DFT results

compound & system & theory & remark & result \\
\hline
the gas-phase ligand exchange V(N(CH3)2)4 + SiH2Cl2 → V(N(CH3)2)3Cl + SiH2ClN(CH3)2 & - & PBE0-D3(BJ)//ωB97X-D3(BJ) & not checked against measurements & heat of reaction ΔH at 298 K -58.7 kJ mol⁻¹ \\
monoclinic hafnium oxide & defect pair of a niobium atom occupying a hafnium lattice site and an oxygen monovacancy (Nb_Hf–V_O), charge +2, spin 1/2, on the O site with 3 Hf at a mean 2.08 Å, about C1 symmetry, nucleus: O with 3 Hf at 2.17 to 2.24 Å and 1 Nb at 2.18 Å, 2.18 Å from the atom with the most spin & r2SCAN on HSE06 geometries & - & ¹⁷O quadrupole coupling constant 0.63 MHz; spin density integrated over the atom's Voronoi cell 0.018 electrons \\
c-boron nitride & vanadium atom occupying a boron lattice site, charge -1, spin 3/2, about C3v symmetry, nucleus: V with 4 N at 1.85 to 1.86 Å, part of the defect and with the most spin & DD-PBE0 on HSE06 geometries & transition-metal guests' couplings missed their lab check; the orbital term is left out, and may be large & dipolar ⁵¹V hyperfine coupling T (A∥ = a_iso + 2T) 18.9 MHz \\
Si substituting for Co at the B20 CoSi(001)/O-terminated α-quartz SiO2(0001) coincidence interface & one antisite atom per 1.54 nm², matched at 8:7 surface cells, rotated by 0°, SiO2 strained by 2.9% and 1.8% & DFT (r2SCAN) & not checked against measurements; an idealized interface, with no sites tried inside the SiO2; the partner has distorted; r2SCAN probably overstates its magnetism; the host has moments that may be an artifact; the interface was relaxed in a higher electronic state & min E_seg vs. substitutional solute in bulk CoSi (E_seg < 0: segregation favored) -3.14 eV \\